Compound  Symmetry  Functional  Result
Lu5ScTaO12  P1, no. 1  r2SCAN  Lu–neighbour distance averaged over the 6 closest atoms 2.231 angstrom
La2LuScO6  P2_1/c, no. 14  HSE06  Lu–neighbour distance averaged over the 6 closest atoms 2.209 angstrom; Sc–neighbour distance averaged over the 6 closest atoms 2.117 angstrom
LuNbO4  C2/m, no. 12  r2SCAN  Lu–neighbour distance averaged over the 6 closest atoms 2.214 angstrom
LaLuO3  Pmn21  r2SCAN  Lu–neighbour distance averaged over the 6 closest atoms 2.326 angstrom